Computed values

Calculations on the reaction ZrCl3* + F* + HCl(g) → ZrCl4* + HF(g) at a top Zr atom (originally bonded to 6 F) on (100) crystal plane of beta-phase ZrF4, as a surface (A = 1.54 nm² per surface cell) with r2SCAN+rVV10 (remark: not checked against measurements; a state may be metastable) yield an energy change on ligand uptake of 0.81 eV.